Calculated properties

Within DFT-HSE06, CsNaGa2H8 (R-3) is found to have a calculated E_gap of 6.23 eV.
Within r²SCAN+rVV10, BeB7 (Ima2) is found to have a calculated E_gap of 1.35 eV.